Simulation summary

[HSE06+rVV10 on r2SCAN+rVV10 geometries] one Zr atom on free-standing monolayer 1H-MoS2 with two neighbouring empty S columns (remark: not checked against measurements; a trap on the path costs more to leave; assumes that the spin changes freely; leaving the opening costs more): penetration barrier through the sheet from the landing site = 2.17 eV
[HSE06+rVV10 on r2SCAN+rVV10 geometries] one Mg atom on free-standing monolayer h-BN with a six-atom hole (one ring) whose 6 rim atoms each carry one H (remark: not checked against measurements): penetration barrier through the sheet from the landing site = 2.07 eV
[RPBE on r2SCAN+rVV10 geometries] one W atom on free-standing graphene with a trivacancy (remark: not checked against measurements; may not be converged; leaving the opening costs more): penetration barrier through the sheet from the landing site = 0.36 eV
[r2SCAN+rVV10] single Li adatom on free-standing pristine graphene under 4% biaxial tensile strain (remark: not checked against measurements): penetration barrier through the sheet from the landing site = 5.84 eV
[RPBE on r2SCAN+rVV10 geometries] one Ni atom on free-standing monolayer 1T-HfSe2 with two Se vacancies, one in each face and as close as they can be (remark: not checked against measurements; the empty opening is metastable): penetration barrier through the sheet from the landing site = 1.08 eV
[HSE06-D3(BJ) on r2SCAN+rVV10 geometries] one S atom on free-standing monolayer h-BN with a divacancy (remark: r2SCAN+rVV10 missed the one such barrier measured; bonds of the sheet break open; the top is no saddle, but the path's highest minimum; only between two bound sites, not for getting free; leaving the opening costs more; partly strain, at r2SCAN+rVV10's lattice constant): penetration barrier through the sheet from the landing site = 0.00 eV
[rev-vdW-DF2 on r2SCAN+rVV10 geometries] Pt adatom on free-standing 1H-MoS₂ monolayer with a θ = 21.8° 5-7 tilt GB featuring S-S bonds (remark: not checked against measurements; leaving the opening costs more): penetration barrier through the sheet from the landing site = 0.96 eV, permeation barrier across the sheet, referenced to the lowest-energy site = 1.60 eV
[rev-vdW-DF2 on r2SCAN+rVV10 geometries] single Ir atom on free-standing ML 1T-PtS₂ with a top-bottom S vacancy pair at the shortest possible separation (remark: not checked against measurements; the empty opening is metastable; a trap on the path costs more to leave; leaving the opening costs more): penetration barrier through the sheet from the landing site = 1.42 eV
[rev-vdW-DF2 on r2SCAN+rVV10 geometries] Na adatom on free-standing 1H-MoS₂ monolayer with a θ = 21.8° 5-7 tilt GB featuring S-S bonds (remark: not checked against measurements): penetration barrier through the sheet from the landing site = 3.13 eV
[RPBE on r2SCAN+rVV10 geometries] W adatom on freestanding 1H-MoS₂ (monolayer) with one Mo atom substituted by Re (remark: not checked against measurements; a trap on the path costs more to leave): penetration barrier through the sheet from the landing site = 2.60 eV
[RPBE on r2SCAN+rVV10 geometries] Pd adatom on free-standing 1H-MoSe₂ monolayer with a MoSe_6 vacancy, one Mo removed with all six nearest Se (remark: not checked against measurements; the empty opening is metastable; leaving the opening costs more): penetration barrier through the sheet from the landing site = 0.45 eV
[r2SCAN+rVV10] single Co atom on suspended single-layer 1T-PtSe₂ with one V_Se in the top face (remark: not checked against measurements; from below, a trap on the path costs more to leave; assumes that the spin changes freely): energy barrier for penetration through the sheet from above, measured from the landing site = 1.99 eV, through-layer migration barrier for an atom landing on the lower face, relative to its landing site = 0.98 eV
[HSE06+rVV10 on r2SCAN+rVV10 geometries] one calcium atom on free-standing graphene with a single carbon vacancy whose 3 rim atoms are replaced by nitrogen (remark: not checked against measurements): penetration barrier through the sheet from the landing site = 5.71 eV
[r2SCAN+rVV10] single Ti atom on free-standing ML 1T-PtSe₂ with a top-bottom Se vacancy pair at the shortest possible separation (remark: not checked against measurements; may not be converged; a trap on the path costs more to leave): penetration barrier through the sheet from the landing site = 0.40 eV
[rev-vdW-DF2 on r2SCAN+rVV10 geometries] one Ta atom on defect-free freestanding single-layer GaS (remark: not checked against measurements; a trap on the path costs more to leave): penetration barrier through the sheet from the landing site = 0.29 eV
[rev-vdW-DF2 on r2SCAN+rVV10 geometries] one Sr atom on a suspended graphene membrane with a four-atom pore made by removing one C and the three atoms bonded to it (remark: not checked against measurements; leaving the opening costs more): penetration barrier through the sheet from the landing site = 2.12 eV
[HSE06+rVV10 on r2SCAN+rVV10 geometries] lone tantalum adatom on suspended monolayer 1H-WS₂ with one W and three of its coordinating S atoms missing, cut from the upper surface (remark: not checked against measurements; leaving the opening costs more): energy barrier for penetration through the sheet from above, measured from the landing site = 0.05 eV, through-layer migration barrier for an atom landing on the lower face, relative to its landing site = 0.99 eV
[rev-vdW-DF2 on r2SCAN+rVV10 geometries] Pb adatom (single atom) on defect-free freestanding graphene (remark: not checked against measurements): penetration barrier through the sheet from the landing site = 12.59 eV
[rev-vdW-DF2 on r2SCAN+rVV10 geometries] one Pd atom on a free-standing trigonal-prismatic (1H) MoS₂ monolayer missing one S atom from its upper face (remark: not checked against measurements): energy barrier for penetration through the sheet from above, measured from the landing site = 5.99 eV, through-layer migration barrier for an atom landing on the lower face, relative to its landing site = 4.11 eV
[RPBE on r2SCAN+rVV10 geometries] isolated Cu atom on unsupported graphene with a divacancy whose rim has 4 C sites occupied by O (remark: not checked against measurements): penetration barrier through the sheet from the landing site = 0.61 eV
[RPBE on r2SCAN+rVV10 geometries] Sn adatom (single atom) on defect-free freestanding graphene (remark: not checked against measurements): penetration barrier through the sheet from the landing site = 10.35 eV
[RPBE on r2SCAN+rVV10 geometries] Cu adatom on freestanding h-BN (monolayer) with a four-atom pore, made by removing one N and its three neighbours, with each of the 6 rim atoms capped by a single H (remark: not checked against measurements): penetration barrier through the sheet from the landing site = 0.74 eV
[RPBE on r2SCAN+rVV10 geometries] one Ga atom on free-standing graphene with a four-atom hole (one C and its three neighbours) (remark: not checked against measurements): penetration barrier through the sheet from the landing site = 2.78 eV
[r2SCAN+rVV10] one Na atom on free-standing pristine monolayer GaS (remark: not checked against measurements): penetration barrier through the sheet from the landing site = 2.29 eV